Computed values

At the GGA-PBE level, trigonal InAl3N4 (space group P3m1) (under 2 GPa) shows an average ε_∞ of 5.272.
According to PBE+D4, MgCdZn2O4 (space group Amm2) has an average electron effective mass of 0.17 mₑ.